When a Li dopant on a Mg site (Li_{Mg}) in Mg3CrN4 in I-42m is calculated with the study of a defect (r2SCAN+rVV10, along one configuration coordinate), the Huang-Rhys factor of the defect is 5.9.